First-principles data

Q: What does HSE06 on r²SCAN geometries give for a Zn atom (bonded to 4 O; 3.86 Å from the defect) at an O vacancy with one H 4.2 Å away (charge -1; as H on metal; the missing O was bonded to 1 In and 3 Zn; the metals nearest to the vacant site are Ga at 1.5 Å, In at 1.8 Å, Zn at 2.5 Å, Zn at 2.6 Å and Zn at 3.3 Å) in a-InGaZnO (In:Ga:Zn = 1:1:4) (remark: such values missed their lab check; a learned potential made the glass; metals trap two of the electrons, and in HSE06 such forms are almost never as stable as charge +1; the sign means little, as η is near 1)?
A: The ⁶⁷Zn NQCC (C_Q) is 22.0 MHz.

Q: What does HSE06 on r²SCAN geometries give for a Zn atom (bonded to 4 O; 2.87 Å from the defect) at interstitial H (charge -1; as H on metal; nearest metals Zn at 1.8 Å, In at 2.0 Å, In at 2.1 Å, Zn at 2.9 Å and Zn at 2.9 Å) in a-In-Zn-O (cation ratio In:Zn = 1:2) (remark: such values missed their lab check; a learned potential made the glass; usually not the lowest form at this charge; includes a lasting rearrangement of the glass)?
A: The ⁶⁷Zn NQCC (C_Q) is 5.9 MHz.

Task: estimate the HSE06 on r²SCAN geometries result for a Zn atom (bonded to 3 O and 1 H; to 4 O without the defect; 1.81 Å from the defect) at an O vacancy holding one H (charge -1; as H on metal; the missing O was bonded to 2 In and 2 Zn; nearest metals Zn at 1.8 Å, Zn at 2.0 Å, In at 2.3 Å, In at 2.7 Å and Zn at 3.4 Å) in a-In-Zn-O (cation ratio In:Zn = 1:5) (remark: such values missed their lab check; a learned potential made the glass; it may ionize in a larger cell; metals trap two of the electrons, and in HSE06 such forms are almost never as stable as charge +1).
Answer: ⁶⁷Zn NQCC (C_Q) 23.7 MHz

Q: What does r2SCAN give for a Zn atom (neighbours O at 1.97, 1.98, 2.02 and 2.10 Å; nearest metal Zn at 2.95 Å; 2.08 Å from the defect) at an O vacancy (charge +2; the missing O was bonded to 2 In and 2 Zn; nearest metals Zn at 2.1 Å, In at 2.3 Å, Zn at 2.5 Å, In at 3.0 Å and In at 3.6 Å) in a-In-Zn-O (cation ratio In:Zn = 1:1) (remark: such values missed their lab check; a learned potential made the glass; includes a lasting rearrangement of the glass)?
A: The ⁶⁷Zn NQCC (C_Q) is 26.1 MHz and the EFG asymmetry parameter η is 0.32.

Task: estimate the r2SCAN result for a Zn atom (bonded to 3 O; to 4 O without the defect; 2.54 Å from the defect) at an O vacancy holding one H (charge +1; as H on metal; the missing O was bonded to 1 Ga and 3 Zn; nearest metals Ga at 1.8 Å, Zn at 2.1 Å, Zn at 2.4 Å, Zn at 2.5 Å and In at 3.2 Å) in amorphous In-Ga-Zn oxide (In:Ga:Zn = 3:2:1) (remark: such values missed their lab check; a learned potential made the glass).
Answer: ⁶⁷Zn NQCC (C_Q) 57.8 MHz and EFG asymmetry parameter η 0.25

Q: What does HSE06 on r²SCAN geometries give for a Zn atom (bonded to 4 O; to 3 O without the defect; 3.39 Å from the defect) at interstitial H (charge +1; as a hydroxyl; nearest metals Zn at 2.3 Å, Ga at 2.6 Å, Ga at 2.6 Å, Zn at 2.6 Å and Zn at 2.7 Å) in amorphous Ga-Zn oxide (Ga:Zn = 1:1) (remark: such values missed their lab check; a learned potential made the glass)?
A: The ⁶⁷Zn NQCC (C_Q) is 45.0 MHz.

Q: What does r2SCAN give for a Zn atom (bonded to 4 O; 3.19 Å from the defect) at interstitial H (charge -1; as H on metal; nearest metals Ga at 1.5 Å, Zn at 2.1 Å, Ga at 2.5 Å, Ga at 2.8 Å and Ga at 2.9 Å) in a-Ga-Zn-O (cation ratio Ga:Zn = 5:1) (remark: such values missed their lab check; a learned potential made the glass; usually not the lowest form at this charge)?
A: The ⁶⁷Zn NQCC (C_Q) is 9.8 MHz and the EFG asymmetry parameter η is 0.28.

Task: estimate the LAK on r²SCAN geometries result for a Zn atom (neighbours O at 1.84, 1.88 and 1.92 Å; nearest metal Zn at 2.71 Å; 2.68 Å from the defect) at an O vacancy (charge +2; the missing O was bonded to 1 In and 3 Zn; nearest metals Zn at 1.8 Å, Zn at 2.0 Å, In at 2.7 Å, Zn at 2.7 Å and In at 3.3 Å) in a-In-Zn-O (cation ratio In:Zn = 2:1) (remark: such values missed their lab check; a learned potential made the glass).
Answer: ⁶⁷Zn NQCC (C_Q) 53.7 MHz and EFG asymmetry parameter η 0.37